Simulation summary

clean W(110) + 4.7 H/nm², recoil ejection of H from the surface, individual trajectory of hydrogen recoiling perpendicularly outward from the very top of the slab, initial kinetic energy 3.329 eV, 3 H–W bonds to the surface, 0 K, 0.85 nm² cell by r2SCAN molecular dynamics => outward normal displacement of H at t = 2.19 fs 0.54 Å, outward normal displacement of H at t = 4.75 fs 1.06 Å, outward normal displacement of H at t = 8.2 fs 1.58 Å, outward normal displacement of H at t = 13.24 fs 2.08 Å, outward normal displacement of H at t = 20.04 fs 2.54 Å
β-Si3N4(0001) with 6.0 NH2 and 6.0 NH per nm², recoil ejection of H from the surface, kick along the outward normal to the H atom, which has 1 H-N bond to the surface and is outermost, 1.50 nm² cell at 0 K, one trajectory after a recoil of 5.363 eV by r2SCAN molecular dynamics => outward normal displacement of H at t = 1.82 fs 0.53 Å, outward normal displacement of H at t = 4.51 fs 1.03 Å, outward normal displacement of H at t = 8.9 fs 1.51 Å, outward normal displacement of H at t = 15.69 fs 2.05 Å, outward normal displacement of H at t = 23.26 fs 2.57 Å